Within r2SCAN, Ca2Pt (Fm-3m, No. 225) is found to have an Im ε_inter at ħω = 0.5 eV of 21, an Im ε_inter at ħω = 0.75 eV of 26, an Im ε_inter at ħω = 1 eV of 28, an Im ε_inter at ħω = 1.25 eV of 28, an Im ε_inter at ħω = 1.5 eV of 28 and an Im ε_inter at ħω = 2 eV of 16.
Within r2SCAN, Ca4Ge3Pd (Pmm2, No. 25) is found to have an Im ε_inter at ħω = 3 eV of 8.7 and an Im ε_inter at ħω = 5 eV of 5.9.
Within r2SCAN, Ir6Ta7 (R-3m, No. 166) is found to have an Im ε_inter at ħω = 3 eV of 22 and an Im ε_inter at ħω = 5 eV of 13.
HoPdSn (Pnma, No. 62) was studied in r2SCAN, where its Im ε_inter at ħω = 3 eV equals 10 and its Im ε_inter at ħω = 5 eV equals 8.7.
Within r2SCAN, AlCaPd2 (Pmmn, No. 59) is found to have an Im ε_inter at ħω = 3 eV of 6.4 and an Im ε_inter at ħω = 5 eV of 4.2.
Within r2SCAN, Al3Mg4 (P6_3/m, No. 176) is found to have an Im ε_inter at ħω = 3 eV of 4.9 and an Im ε_inter at ħω = 5 eV of 1.0.
Within r2SCAN, FeNi4Y (Cmmm, No. 65) is found to have an Im ε_inter at ħω = 0.5 eV of 61, an Im ε_inter at ħω = 0.75 eV of 61, an Im ε_inter at ħω = 1 eV of 52, an Im ε_inter at ħω = 1.25 eV of 37, an Im ε_inter at ħω = 1.5 eV of 31 and an Im ε_inter at ħω = 2 eV of 20.
RhPd3 (I4/mmm) was studied in r2SCAN, where its Im ε_inter at ħω = 0.5 eV equals 102, its Im ε_inter at ħω = 0.75 eV equals 99, its Im ε_inter at ħω = 1 eV equals 59, its Im ε_inter at ħω = 1.25 eV equals 42, its Im ε_inter at ħω = 1.5 eV equals 33 and its Im ε_inter at ħω = 2 eV equals 25.
InSe4Ta2 (Imm2, No. 44) was studied in r2SCAN+rVV10, where its Im ε_inter at ħω = 3 eV equals 11 and its Im ε_inter at ħω = 5 eV equals 11.
VW2B4 (Immm) was studied in r2SCAN, where its Im ε_inter at ħω = 3 eV equals 11 and its Im ε_inter at ħω = 5 eV equals 11.
Within r2SCAN, Ge2Sn2Zr5 (Cmce, No. 64) is found to have an Im ε_inter at ħω = 3 eV of 15 and an Im ε_inter at ħω = 5 eV of 9.8.
Ba2InIrN (P4/mmm, No. 123) was studied in r2SCAN+rVV10, where its Im ε_inter at ħω = 3 eV equals 6.6 and its Im ε_inter at ħω = 5 eV equals 4.4.
HfMg2Pt3 (P-3m1, No. 164) was studied in r2SCAN, where its Im ε_inter at ħω = 0.5 eV equals 121, its Im ε_inter at ħω = 0.75 eV equals 53, its Im ε_inter at ħω = 1 eV equals 25, its Im ε_inter at ħω = 1.25 eV equals 13, its Im ε_inter at ħω = 1.5 eV equals 8.9 and its Im ε_inter at ħω = 2 eV equals 7.3.
Within r2SCAN, C2Hf3NbSn2 (P3m1, No. 156) is found to have an Im ε_inter at ħω = 3 eV of 15 and an Im ε_inter at ħω = 5 eV of 12.
Au2BiP2 (Cmcm) was studied in r2SCAN, where its Im ε_inter at ħω = 3 eV equals 9.5 and its Im ε_inter at ħω = 5 eV equals 9.8.
Sc3As (Pnma) was studied in r2SCAN, where its Im ε_inter at ħω = 3 eV equals 7.9 and its Im ε_inter at ħω = 5 eV equals 8.6.
Ba2InO6Te (Fm-3m, No. 225) was studied in r2SCAN, where its Im ε_inter at ħω = 3 eV equals 0.37 and its Im ε_inter at ħω = 5 eV equals 0.91.
Within r2SCAN, YHf2Ru3 (P4/mmm) is found to have an Im ε_inter at ħω = 0.5 eV of 26, an Im ε_inter at ħω = 0.75 eV of 11, an Im ε_inter at ħω = 1 eV of 11, an Im ε_inter at ħω = 1.25 eV of 19, an Im ε_inter at ħω = 1.5 eV of 25 and an Im ε_inter at ħω = 2 eV of 19.
Within r2SCAN, Pd5Ga (C2/m) is found to have an Im ε_inter at ħω = 0.5 eV of 83, an Im ε_inter at ħω = 0.75 eV of 53, an Im ε_inter at ħω = 1 eV of 42, an Im ε_inter at ħω = 1.25 eV of 32, an Im ε_inter at ħω = 1.5 eV of 26 and an Im ε_inter at ħω = 2 eV of 18.
Within r2SCAN, Sr4Mg3Ag2 (C2/m) is found to have an Im ε_inter at ħω = 0.5 eV of 80, an Im ε_inter at ħω = 0.75 eV of 53, an Im ε_inter at ħω = 1 eV of 31, an Im ε_inter at ħω = 1.25 eV of 20, an Im ε_inter at ħω = 1.5 eV of 13 and an Im ε_inter at ħω = 2 eV of 7.6.
Within r2SCAN, C2Se3TeY6 (C2/m, No. 12) is found to have an Im ε_inter at ħω = 3 eV of 5.5 and an Im ε_inter at ħω = 5 eV of 8.2.
BMgPt3 (C2, No. 5) was studied in r2SCAN, where its Im ε_inter at ħω = 0.5 eV equals 78, its Im ε_inter at ħω = 0.75 eV equals 53, its Im ε_inter at ħω = 1 eV equals 36, its Im ε_inter at ħω = 1.25 eV equals 32, its Im ε_inter at ħω = 1.5 eV equals 25 and its Im ε_inter at ħω = 2 eV equals 22.
Within r2SCAN, CoCuRhTi (Pmmm, No. 47) is found to have an Im ε_inter at ħω = 0.5 eV of 25, an Im ε_inter at ħω = 0.75 eV of 21, an Im ε_inter at ħω = 1 eV of 25, an Im ε_inter at ħω = 1.25 eV of 34, an Im ε_inter at ħω = 1.5 eV of 42 and an Im ε_inter at ħω = 2 eV of 49.
Within r2SCAN, BaCaAg2 (P4/mmm) is found to have an Im ε_inter at ħω = 0.5 eV of 42, an Im ε_inter at ħω = 0.75 eV of 26, an Im ε_inter at ħω = 1 eV of 14, an Im ε_inter at ħω = 1.25 eV of 5.6, an Im ε_inter at ħω = 1.5 eV of 4.3 and an Im ε_inter at ħω = 2 eV of 11.